DFT results

Crystal & Space group & System & experiment & Theory & Theoretical band gap Eg [eV] \\
\hline
orthorhombic ordered In0.25Ga0.5Al0.25As & Pmm2 & - & - & vdW-DF3-opt1 & 0.25 \\
hexagonal ordered Ba1.5Ca1.5SrTa2O9 & P-6 & - & - & DD-PBE0+SOC & 6.42 \\
tetragonal ordered In0.25Ga0.75Sb & P-4m2 & - & In0.25Ga0.75Sb (alloy, F-43m): band gap = 0.5 eV (polycrystal, 300 K, electrical and optical) & HSE & 0.53 \\
rhombohedral KBiSTe & R3m & - & - & GW (G0W0@r2SCAN) & 2.25 \\
NbIrSi & F-43m & on the lattice of NbCoSi & - & LDA & 0.00 \\
GeSi7C8 & F-43m & on the lattice of SnSi7C8 & - & HSE12 & 2.60 \\
Sn2PbGeSe8 & P2/m & +1.5% shear strain between [100] and [010] & - & r2SCAN+rVV10 & 0.00 \\
ilmenite magnesium titanium trioxide & - & (11-20) in-plane biaxial strain of +2% & unstrained MgTiO3 (R-3): band gap = 3.7 eV (298 K) & HISS & 5.94 \\